Computed values

PET-OMat-S (machine-learned potential) run on In5N2AsSb2 (R3m) finished: formation energy = 0.21 eV per atom
GGA-PBEsol run on In2Al2AsSb3 (No. 160) finished: formation energy = -0.13 eV per atom
AM05 run on HgZn3Se3Te (No. 156) (remark: doubtful: it includes the strain energy of another functional's geometry) finished: formation energy = -0.46 eV per atom
r2SCAN+SOC run on Nb2H (No. 12) (remark: doubtful: it includes the strain energy of another functional's geometry) finished: formation energy = -0.16 eV per atom
r2SCAN+SOC run on W6MoRh (No. 65) finished: formation energy = 0.12 eV per atom
r2SCAN+D3(BJ) run on TaTi3C2N2 (No. 139) finished: formation energy = -1.48 eV per atom
HSE06 hybrid DFT run on PdAlO2 (No. 194) (remark: doubtful: it includes the strain energy of another functional's geometry) finished: formation energy = -2.15 eV per atom
MACE-MPA-0 (machine-learned potential) run on AgCu2 (No. 71) finished: formation energy = 0.09 eV per atom
optB88-vdW run on Ba4Zn (No. 87) finished: formation energy = -0.15 eV per atom
r2SCAN+D3(BJ)-ATM run on Rb2NbSeBr4Cl (I4mm) finished: formation energy = -1.65 eV per atom
WC run on Ga4SeS3Te2 (No. 8) (remark: doubtful: it includes the strain energy of another functional's geometry) finished: formation energy = -0.54 eV per atom
r2SCAN+D3(BJ)-ATM run on BaLa2ZnO5 (I4/mcm) finished: formation energy = -3.12 eV per atom
HSE06 hybrid DFT run on Nb3Mo3PtAl (R3) finished: formation energy = -0.28 eV per atom
r2SCAN meta-GGA run on Nb3AlC2N2 (No. 156) finished: formation energy = -0.58 eV per atom
r2SCAN meta-GGA run on trimolybdenum phosphide (Mo3P) (No. 223) finished: formation energy = -0.17 eV per atom
GGA-PBEsol run on MgPt6Pd (No. 225) finished: formation energy = -0.33 eV per atom
PET-OMat-S+D3(BJ) (machine-learned potential) run on BaSr3Bi2In2S10 (No. 8) finished: formation energy = -1.38 eV per atom
HSE06 hybrid DFT run on AgLaY (No. 63) (remark: doubtful: it includes the strain energy of another functional's geometry) finished: formation energy = -0.18 eV per atom
LAK run on NaLiCa2AsP (No. 6) (remark: doubtful: it includes the strain energy of another functional's geometry) finished: formation energy = -1.01 eV per atom
GGA-PBEsol run on Al2GeSi (No. 8) finished: formation energy = 0.12 eV per atom
GGA-PBEsol run on K2NaAs (F-43m) finished: formation energy = -0.32 eV per atom
MS1 run on Zr2TiZn (No. 123) finished: formation energy = -0.13 eV per atom
r2SCAN meta-GGA run on Sr2MnTeO6 (No. 87) (remark: not the ground state) finished: formation energy = -2.33 eV per atom
SG4 run on Sr2ZnCd3Al2Si2 (No. 5) finished: formation energy = -0.26 eV per atom